Crystal & Space group & Functional & N(E) within ~0.4 eV of E$_F$ [states/eV per atom] \\
\hline
Hf$_2$ZrTiN$_4$ & P2/m, no. 10 & PW91 & 0.375 \\
TaNbRu$_3$Co$_3$ & P4mm, no. 99 & DFT (LDA) & 1.152 \\